Compound & Space group & Method & Undoped Seebeck coefficient at 900 K [μV/K] \\
\hline
CsAg₃S₂ & C2/m & HSE06 + SOC & -394 \\